S diffusion along the Σ5 (210)[001] symmetric tilt grain boundary in fcc Cu; DFT-r2SCAN (remark: this method missed its lab check); diffusion barrier of the S_CuV_Cu pair along [001] 0.48 eV; diffusion barrier of the S_CuV_Cu pair along [1-20] 0.94 eV; activation energy for migration of the S interstitial or interstitialcy along [001] 0.47 eV; activation energy for migration of the S interstitial or interstitialcy along [1-20] 0.91 eV
S diffusion along the coincidence interface of Cu(111) with β-Si3N4(0001), matched at 9:1 surface cells, rotated by 0°, Si3N4 strained by -0.3% and -0.3%; DFT-PBEsol (remark: the same calculation in r2SCAN missed its lab check; an idealized interface); diffusion barrier of the S_CuV_Cu pair along [-101] 1.46 eV; diffusion barrier of the S_CuV_Cu pair along [1-21] 1.46 eV